{"formula": "CdTe(110)/CdZnTe2(112) [zincblende (110)], coincidence cell 2", "xc": "r2SCAN+rVV10", "separation work [J/m^2]": 0.78, "shortest interfacial contact distance [Å]": 2.64, "interface dipole potential step [eV]": -0.07}
{"formula": "InOF(011)/CdTe(110)", "xc": "r2SCAN+rVV10", "separation work [J/m^2]": 0.55, "shortest interfacial contact distance [Å]": 2.20, "interface dipole barrier [eV]": 0.12}